First-principles data

According to DFT-HSE06, MnVO₄ (Cmcm, No. 63) has a theoretical electronic band gap of 2.59 eV.